Calculated properties

[HSE06 hybrid DFT] Si vacancy near the interface of SiO2 on Si(001) under 1.5% biaxial tension, 7.6 Å into the Si from interface 1, Si coordination 4 (remark: one site in one model; this method missed its lab check): vertical level above valence band of Si (charge 0 to -1) = 0.84 eV, relaxation energy after the vertical transition (charge 0 to -1) = 0.28 eV, vertical level above valence band of Si (charge -1 to 0) = 0.34 eV, relaxation energy after the vertical transition (charge -1 to 0) = 0.21 eV, mass-weighted displacement ΔQ between the charge states (0/-1) = 5.3 amu^½ Å